At the PBE level, FeCo3 (space group Pmm2) (-3% biaxial strain in the (010) plane, other dimensions held) shows a net magnetization of 1.80 μB per atom.

According to PBE, Ruddlesden–Popper Ru₂Sr₃O₇ (space group I4/mmm, #139) has a net magnetization of 0.33 μB per atom.

According to PBE, FeMgF₄ (space group Cmmm, #65) (uniaxial strain ε = -1.5% along [001]) has a net magnetization of 0.67 μB per atom.

According to WC, CrBaSb₂ (space group I4/mmm, #139) (P = 4.5 GPa) has a net magnetization of 0.00 μB per atom.